DFT results

Mn3Co4Sn [Im-3m]; GGA-PBE; density: 8.57 g/cc; formation energy ΔEcp relative to the most competing phases: 57 meV per atom; crystal binding energy relative to isolated atoms: 4.36 eV atom⁻¹; density of states at the Fermi level: 0.54 per eV per atom